Computed values

With G0W0@ωB97X-D3(BJ)//ωB97X-D3(BJ), we obtain for gaseous AlCl3(PMe3) (name: trichloro(trimethylphosphine)aluminium) (remark: not checked against measurements) an ionisation energy of occupied level 14, counted from the highest, degenerate levels grouped of 23.7 eV, an ionisation energy of occupied level 15, counted from the highest, degenerate levels grouped of 24.2 eV and an ionisation energy of occupied level 16, counted from the highest, degenerate levels grouped of 25.6 eV.

Calculations on gaseous SbCl2(OEt) (name: dichloro(ethoxo)antimony) with G0W0@ωB97X-D3(BJ)//ωB97X-D3(BJ) (remark: not checked against measurements) yield an ionisation energy of occupied level 14, counted from the highest, degenerate levels grouped of 18.5 eV, an ionisation energy of occupied level 15, counted from the highest, degenerate levels grouped of 20.6 eV, an ionisation energy of occupied level 16, counted from the highest, degenerate levels grouped of 24.3 eV, an ionisation energy of occupied level 17, counted from the highest, degenerate levels grouped of 24.7 eV, an ionisation energy of occupied level 18, counted from the highest, degenerate levels grouped of 25.4 eV and an ionisation energy of occupied level 19, counted from the highest, degenerate levels grouped of 30.9 eV.

Calculations on gaseous InBr3(NHMe2) (name: tribromo(dimethylamine)indium) with G0W0@ωB97X-D3(BJ)//ωB97X-D3(BJ) (remark: not checked against measurements) yield an ionisation energy of occupied level 14, counted from the highest, degenerate levels grouped of 23.1 eV, an ionisation energy of occupied level 15, counted from the highest, degenerate levels grouped of 23.6 eV, an ionisation energy of occupied level 16, counted from the highest, degenerate levels grouped of 24.3 eV, an ionisation energy of occupied level 17, counted from the highest, degenerate levels grouped of 25.1 eV, an ionisation energy of occupied level 18, counted from the highest, degenerate levels grouped of 25.3 eV and an ionisation energy of occupied level 19, counted from the highest, degenerate levels grouped of 30.2 eV.

With G0W0@ωB97X-D3(BJ)//ωB97X-D3(BJ), we obtain for gaseous InBr3(NCMe) (name: (acetonitrile)tribromoindium) (remark: not checked against measurements) an ionisation energy of occupied level 14, counted from the highest, degenerate levels grouped of 26.6 eV and an ionisation energy of occupied level 15, counted from the highest, degenerate levels grouped of 30.7 eV.

With G0W0@ωB97X-D3(BJ)//ωB97X-D3(BJ), we obtain for gaseous AlMe2(CH2SiMe3) (name: dimethyl(trimethylsilylmethyl)aluminium) (remark: not checked against measurements) an ionisation energy of occupied level 14, counted from the highest, degenerate levels grouped of 22.1 eV and an ionisation energy of occupied level 15, counted from the highest, degenerate levels grouped of 23.1 eV.

Calculations on gaseous SiMe3(iBu) (name: isobutyltrimethylsilane) with G0W0@ωB97X-D3(BJ)//ωB97X-D3(BJ) (remark: not checked against measurements) yield an ionisation energy of occupied level 14, counted from the highest, degenerate levels grouped of 21.8 eV, an ionisation energy of occupied level 15, counted from the highest, degenerate levels grouped of 22.2 eV, an ionisation energy of occupied level 16, counted from the highest, degenerate levels grouped of 22.9 eV and an ionisation energy of occupied level 17, counted from the highest, degenerate levels grouped of 25.2 eV.

Calculations on gaseous GaMe2(SiCl3) (name: dimethyl(trichlorosilyl)gallium) with G0W0@ωB97X-D3(BJ)//ωB97X-D3(BJ) (remark: not checked against measurements) yield an ionisation energy of occupied level 14, counted from the highest, degenerate levels grouped of 26.1 eV and an ionisation energy of occupied level 15, counted from the highest, degenerate levels grouped of 26.2 eV.

Calculations on gaseous AlCl2(NiPr2) (name: dichloro(diisopropylamido)aluminium) with G0W0@ωB97X-D3(BJ)//ωB97X-D3(BJ) (remark: not checked against measurements) yield an ionisation energy of occupied level 14, counted from the highest, degenerate levels grouped of 15.1 eV, an ionisation energy of occupied level 15, counted from the highest, degenerate levels grouped of 15.9 eV, an ionisation energy of occupied level 16, counted from the highest, degenerate levels grouped of 16.8 eV, an ionisation energy of occupied level 17, counted from the highest, degenerate levels grouped of 18.5 eV, an ionisation energy of occupied level 18, counted from the highest, degenerate levels grouped of 20.0 eV and an ionisation energy of occupied level 19, counted from the highest, degenerate levels grouped of 22.5 eV.